Task: estimate the DFT-PBEsol result for tetragonal ordered Hf0.25Zr0.5Ti0.25O2 (space group #121) (under biaxial strain of -3% in the (110) plane).
Answer: a-axis lattice constant 5.035 Å, length of lattice vector c 10.05 Å, ρ 7.009 g/cm^3, mean nearest-neighbour distance 1.970 Å, minimum first-shell coordination distance d_min of Hf 2.109 Å and distance from Hf to its farthest first-shell neighbor 2.212 Å

Task: estimate the DFT-PBEsol result for tetragonal BaPb2Sn3O9 (space group #123) ([110] axis strained uniaxially by +4.5%).
Answer: a-axis lattice constant 4.161 Å, length of lattice vector c 12.15 Å, ρ 8.312 g/cm^3, mean nearest-neighbour distance 2.212 Å, minimum first-shell coordination distance d_min of O 2.013 Å and distance from O to its farthest first-shell neighbor 2.081 Å

Task: estimate the r2SCAN+D3(BJ) result for trigonal In2Al2N3Sb (space group #156) (under 0.5 GPa).
Answer: a-axis lattice constant 3.207 Å, length of lattice vector c 14.60 Å, ρ 5.713 g/cm^3, mean nearest-neighbour distance 2.071 Å, minimum first-shell coordination distance d_min of Al 1.871 Å and distance from Al to its farthest first-shell neighbor 1.931 Å

Q: What does DFT-PBE give for monoclinic Sc4In3N7 (space group #12) ([010] axis strained uniaxially by +1%)?
A: The a-axis lattice constant is 10.27 Å, the unit-cell edge length b is 4.644 Å, the length of lattice vector c is 7.250 Å, the ρ is 6.045 g/cm^3, the mean nearest-neighbour distance is 2.246 Å and the minimum first-shell coordination distance d_min of N is 2.201 Å.